DFT results

Within transition-state theory on r2SCAN+rVV10 (no better than guessing on published processes), the initial uptake of (diisopropylamino)silane with no inhibitor on clean (110) surface of molybdenum in comparison with amorphous SiO2 bearing 4.1 OH per square nanometer (precursor at 10 Pa) (remark: this method missed its lab check on sticking probabilities; first steps on ideal surfaces, not a film's selectivity; one patch of a glass that a learned potential made; the reference surface relaxed to a lower form; the slab has a lower form; this approach missed its lab check on selectivity; uptake on Mo(110) may be too high) is found to have a log10 of the uptake rate ratio of Mo(110) to SiO2 at 150 °C of 0.0, a log10 of the uptake rate ratio of Mo(110) to SiO2 at 250 °C of 0.4 and a log10 of the uptake rate ratio of Mo(110) to SiO2 at 350 °C of 1.2.